When ordered CdSn0.5Si0.5As2 in I-4 is calculated with r²SCANh, the volume is 25.9 Å³/atom. When MgBeS2(110) in Pna21 is calculated with DFT (r2SCAN), the ionization potential is 6.97 eV. We ran r²SCAN+rVV10 on Cd3(SH)S2Cl in C2/c and found that its density is 4.14 g/cm³, its energy above competing phases is 41 meV/atom and its cohesive energy is 2.86 eV/atom. We ran r²SCAN+rVV10 on Na2Pb(OH)6 in R-3 and found that its exfoliation energy is 32.4 meV/Å². When Nb3Se8Br4 in P-1 (metal: Li, role: cathode) is calculated with r²SCAN+rVV10, the mean voltage with Li down to 1.5 V is 2.29 V, the capacity for Li down to 1.5 V is 240 mAh/g and the change of volume with Li down to 1.5 V is 22 %. We ran a learned potential, on a structure that the potential relaxed and DFT didn't on Cs4Sc10O17 in P2/m and found that its volume by a learned potential, on a structure that it relaxed and DFT didn't is 16.11 Å³ per atom, its formation energy by a learned potential, on a structure that it relaxed and DFT didn't is -3.394 eV per atom and its energy above rivals by a learned potential, on a structure that it relaxed and DFT didn't is 84 meV per atom. When Rb4InHf2SnTaO12 in P3m1 is calculated with G0W0 with spin-orbit coupling, the calculated band gap is 5.36 eV. We ran DFT (r2SCAN) on orthorhombic Cr2B(131) and found that its surface energy is 3.22 J/m2. We ran DFT (r2SCAN) on the (100) surface of YCr4C4 in I4/m (remark: on (100), with the saddle 0.54 eV below the gas) and found that its barrier to splitting gaseous NH3 in r2SCAN is 0.00 eV. When InAlO3 in Pna21 is calculated with hybrid DFT (HSE06), the volume is 11.3 Å³/atom. We ran DFT (PBEsol) on HfGe3O8 in P-3m1 and found that its density is 6.91 g/cm³ and its energy above competing phases is 72 meV/atom. We ran DFT (r2SCAN) on Sr2Cu2MgZrSe6(10-1) in P21/c (against: TiO2) (remark: about 1.0 eV more on a face of like energy) and found that its semilocal ionisation energy is 4.19 eV and its semilocal electron affinity is 3.40 eV. We ran DFT (r2SCAN) on Ti2FeCo3GaGe(100) in Cmme and found that its surface energy is 2.14 J/m2. When BeAl2C2 in I-42d is calculated with DFT (PBEsol), the magnetic moment is 0.00 μB/atom. We ran r²SCAN+rVV10 on TaVO4 in P-421m and found that its volume is 10.9 Å³/atom. We ran r²SCAN, against HSE06's band edges on Na in an interstitial position in HfPO3N in P41 and found that its defect's donor level, below the conduction-band bottom is 1.14 eV and its defect's deepest level, from the nearer band edge is 1.14 eV.